Calculated properties

The point defect Ge_{W} in tungsten disilicide in I4/mmm was studied in PBEsol on r2SCAN geometries (remark: not checked against measurements; may not be converged with the cell's size), where its heat of solution of germanium (references: bulk Ge and bulk W) equals 5.24 eV.
The point defect O_{Sb} in gallium antimonide (total magnetization (μB): 1 for q = 0, 0 for q = -1, metastable minimum for q = -1) was studied in HSE06 (remark: one charge is never the lowest (negative U); from an extrapolated curve; such barriers missed their lab check, and real ones can be far lower), where its classical barrier to hole trapping by the defect in charge state -1, from configuration-coordinate curves equals 0.03 eV.
The band of the rock of CH3 bonded to N (the higher in wavenumber of 2 such; one mode per cell) at the reacting site after the step O-HfCl3* + Me2NNH2 → O-HfCl2(NHNMe2)* + HCl (earlier: HfCl4 binds at O-H and loses Cl as HCl) on hydroxylated α-cristobalite SiO2(101) (single silanols, 4.9 OH/nm²) (computational cell 1.6 nm² in area) was studied in rev-vdW-DF2 (remark: not checked against measurements; the product may have lower forms), where its IR band intensity per simulation cell (electric field along the surface normal) equals 2.0 km/mol.
the reaction Zr(CH3O)(MeCp)2(CH3)* + H* → Zr(CH3O)(MeCp)(CH3)* + MeCpH* on Si-terminated ZrSi2(021) (axes c < a < b) (MeCpH: 1-methylcyclopentadiene) was studied in r2SCAN+rVV10//rev-vdW-DF2 (remark: this method puts whole depositions too far uphill), where its reaction energy at infinite separation of the adsorbed species equals -0.52 eV.
Within HSE06, a missing Si atom near the Al2O3/4H-SiC(0001) interface (interface 1 between Al2O3 and the Si face, (0001), of 4H-SiC, site 0.8 Å into the 4H-SiC, bonded to 3 C and 1 O) (remark: one site in one model; a metastable level; the defect moves or rebonds away from this site; a broken-symmetry spin state; this method missed its lab check) is found to have a trap energy E_T − E_V for the +1/0 transition, with E_V of 4H-SiC of 2.32 eV, a +1/0 ionization level below the CBM of 4H-SiC of 0.81 eV, a thermodynamic charge-state transition energy (+1/0) measured from the valence band top of amorphous Al2O3 of 3.92 eV and an E_c − E(+1/0), amorphous Al2O3 of 1.52 eV.
The reaction Br* + H* → HBr(g) (recombinative desorption) at facing atoms of two dimer rows (Ge-Br and Ge-H) on otherwise H-covered Ge(001)-2×1 (2.56 nm² cell) was studied in rev-vdW-DF2//r2SCAN+rVV10 (remark: not checked against measurements; its electronic state is in doubt), where its reaction energy ΔE_r to the isolated products equals 2.38 eV, its E_rxn, adsorbed final state, no desorption equals 2.09 eV and its desorption energy of the gaseous product equals 0.29 eV.
The band of the umbrella of CH3 bonded to Si (2 modes per cell) at the reacting site after the step SiMe3* → SiMe2* + Me* (earlier: SiMe3(NMe2) dissociates at its bond to NMe2) on bare Ir(111) (1.0 nm² cell) was studied in rev-vdW-DF2 (remark: not checked against measurements; the product may have lower forms), where its IR band intensity per simulation cell (electric field along the surface normal) equals 5.8 km/mol.
A C atom (bonded to 3 H and N; C-N 1.47 Å; one of 6 alike) of intact adsorbed Ti(NMe2)4 on bare, unpassivated (110) NiAl (θ = 1.08 nm⁻²) was studied in PBEsol ΔSCF on r2SCAN+rVV10 geometries (remark: not checked against measurements), where its core-level C 1s binding-energy shift (relative to C bonded to 3 H and N in gaseous Ti(NMe2)4, a mean over 8 such atoms, after adding the adsorbate-free surface's work function) equals -0.63 eV.
The Zr_{Ga}–Fe_{Ga} center in beta-gallia in C2/m (charge +1, spin 5/2, on the Ga site with 6 O at a mean 2.00 Å and the Ga site with 6 O at a mean 2.00 Å, about C1 symmetry, nucleus: O with 2 Ga at 1.84 to 1.95 Å and 1 Fe at 1.92 Å, 1.92 Å from the atom with the most spin) was studied in r2SCAN on HSE06 geometries (remark: in a test radical the isotropic part was over 25% off the all-electron value), where its ¹⁷O A_iso equals -16.4 MHz and its electron–nuclear dipolar coupling constant T for ¹⁷O (A∥ = A_iso + 2T) equals -2.60 MHz.
transfer of the cyclo-CCHCHCHCH ligand from the Rh adatom of Rh(cyclo-CCHCHCHCH)* to the Rh(100) surface was studied in harmonic transition-state theory on RPBE//rev-vdW-DF2 (remark: the saddle has no imaginary mode on a rigid slab), where its log10 of the reverse rate constant in s⁻¹ at 300 °C, per site at unit coverages equals 11.7.
An H atom (of a hydroxyl; nearest O at 1.015 and 1.52 Å; its O has Ga at 1.83 Å (which has 4 O), Zn at 2.11 Å (5 O), In at 2.47 Å (4 O)) at interstitial H (charge -1; as a hydroxyl; nearest metals Ga at 2.3 Å, Zn at 2.6 Å, Ga at 2.6 Å, In at 2.8 Å and In at 2.8 Å) in amorphous mixed oxide of indium, gallium and zinc in the atomic proportions 2:1:3 was studied in r2SCAN (remark: such values missed their lab check, which had only other elements; a learned potential made the glass; metals trap two of the electrons, and in HSE06 such forms are almost never as stable as charge +1; includes a lasting rearrangement of the glass), where its electric quadrupole coupling constant C_Q of the ²H nucleus equals 0.156 MHz and its EFG asymmetry parameter η equals 0.12.
Within r2SCAN ΔSCF on r2SCAN+rVV10 geometries, a C atom (bonded to H and 2 C; one of 5 alike) of intact adsorbed PhSH on amorphous HfO2 surface with OH at an areal density of 6.7 nm⁻² (θ = 0.84 nm⁻²) (remark: not checked against measurements; one small patch, and a learned potential made the glass) is found to have a core-level C 1s binding-energy shift (relative to C bonded to H and 2 C in gaseous PhSH, a mean over 5 such atoms) of -0.65 eV, an initial-state part of the C 1s shift (relative to C bonded to H and 2 C in gaseous PhSH, a mean over 5 such atoms) of 0.53 eV and a final-state (screening) part of the C 1s shift (relative to C bonded to H and 2 C in gaseous PhSH, a mean over 5 such atoms) of -1.18 eV.
the gas-phase dissociation TeH(OtBu)⁻ → TeH⁻ + OtBu was studied in ωB97M-V//ωB97X-D3(BJ) (remark: not checked against measurements), where its ΔE_diss(0 K) equals 0.81 eV.
Zn-Ti co-doped wurtzite AlN with 8.33% Zn and 8.33% Ti on the cation sites ((0001) film, equibiaxial strain -3%, one SQS realization (Al40Zn4Ti4N48), lowest unconstrained path found for polarization switching in 48 f.u.) was studied in r2SCAN+rVV10, where its volume per cation at the transition state equals 20.92 Å3, its c/a ratio in the transition-state geometry equals 1.714 and its calculated band gap E_g (at the transition state) equals 1.74 eV.
Within rev-vdW-DF2, the transition state for diffusion of O into the Si/Ti-terminated TiSi(210) surface (axes b < c < a, 1.0 O atoms/nm², between its most stable site up to 2.15 Å deep and that 2.15 to 4.3 Å deep) is found to have an O vib. freq. (fixed host, lower of 2 modes ⊥ to path) of 509 1/cm and a ν_⊥(O) (higher of two modes perpendicular to the path, fixed host) of 627 1/cm.
Within RPBE on r2SCAN geometries, the point defect Mg_{Hf} in hafnium mononitride in Fm-3m (remark: not checked against measurements) is found to have a heat of solution of magnesium (references: bulk Mg and bulk Hf) of 0.64 eV.
Within r2SCAN, zinc blende AlN with Zn on 25% of the cation sites and Sn on 25% of the cation sites (stress-free, one quasi-random Al24Zn12Sn12N48 cell) (remark: not checked against measurements) is found to have a total energy relative to the wurtzite structure of 4.3 meV per formula unit.
Within harmonic transition-state theory on r2SCAN+rVV10//rev-vdW-DF2, the reaction AlH2(hfac)* → AlH(hfac)* + H* on Al/Cu-terminated η2-CuAl(001) (axes b < c < a) (hfac: hexafluoroacetylacetonate) (remark: the same calculation in rev-vdW-DF2 missed its lab check on barriers) is found to have a log10(k_1/s⁻¹), forward step, T = 200 °C of 5.5, a log10(k_1/s⁻¹), forward step, T = 300 °C of 6.8, a log10(k_1/s⁻¹), forward step, T = 400 °C of 7.8, a log10 of the reverse rate constant in s⁻¹ at 300 °C, per site at unit coverages of 7.5 and a log₁₀ of the surface reaction probability per collision from the gas phase at 300 °C of 0.0.
The reaction O-H* + AlCl3 → O-AlCl2* + HCl (first ligand exchange) on hydroxylated w-ZnO(10-10) (3.0 terminal OH, 3.0 bridging OH and 3.0 H2O per nm²) (slab model with a 1.34 nm² lateral cell) was studied in transition-state theory on ωB97M-V//r2SCAN+rVV10 (remark: r2SCAN+rVV10 missed its lab check on barriers; other bonds change too; the products lie above the transition state), where its log10 k (s⁻¹) for barrier crossing starting from an intermediate, 100 °C equals 3.8, its log10 k (s⁻¹) for barrier crossing starting from an intermediate, 200 °C equals 5.9, its log10 k (s⁻¹) for barrier crossing starting from an intermediate, 300 °C equals 7.2 and its log10 k (s⁻¹) for barrier crossing starting from an intermediate, 400 °C equals 8.2.
Within rev-vdW-DF2, the reaction MoO2Cl2* → MoOCl2* + O* on Si-terminated Mo3Si(110) precovered with 17.7 Mo per nm² (1.35 nm² cell) (remark: this method missed its lab check on clean surfaces' barriers; the barrier may be far too high, as the path may not begin at the reactant's lowest pose) is found to have a saddle-point energy with respect to the gaseous reactant of -6.90 eV.
the aqueous cleavage of the In-O bond of In(OH)2(H2O)-OGa(OH)2(H2O) (a cluster model of an oxide of In, Ga, Zn or Sn, such as IGZO or ITO) by H2O2 (keeping its O-O bond) (3 additional explicit water molecules, 1 M etchant, pathway in which the metal first binds the incoming group) was studied in r2SCAN-D4/SMD//B3LYP-D4 (remark: this method missed its lab check; includes the metal's uptake of water; the metal may hold too few waters; forms with a further bridge, which can be much lower, were left out), where its G(reactant complex) − G(separated reactants) at 25 °C equals -59.1 kJ/mol and its relative Gibbs energy of TS3 (In-O scission, 25 °C, separated reactants = 0) equals -21.9 kJ/mol.
The point defect Ag_{Ga} in indium gallium zinc oxide in R3m (modeled as ordered, uncharged defect) was studied in PBEsol (remark: its small supercell probably lowers the symmetry), where its d(Ag–O) to the closest O atom equals 1.97 Å, its spring constant for stretching between silver and the closest oxygen atom equals 13.0 eV/Å², its Ag–O distance to the 2nd nearest O atom equals 1.99 Å, its radial Ag–O force constant k_r (2nd closest neighbouring O atom) equals 10.6 eV/Å², its d(Ag–O) for the 3rd–4th nearest O atoms equals 2.11 Å and its Ag–O stretching force constant for the 3rd to 4th nearest O atoms equals 5.1 eV/Å².
Within HSE06, the point defect Sc_{Y} in bixbyite yttrium(III) oxide (global-minimum configuration found for each charge state) (remark: not checked against measurements) is found to have a relaxation volume of the defect with charge +1, electron chemical potential at the VBM of -5.9 Å3 and a relaxation volume for q = +1, E_F at the CBM of -1.3 Å3.
a single Ge atom adsorbed on monolayer 1T-SnS2 was studied in rev-vdW-DF2 (remark: the same calculation in r2SCAN+rVV10 missed its lab check on barriers), where its adatom migration barrier for hopping in the most favorable direction equals 0.354 eV.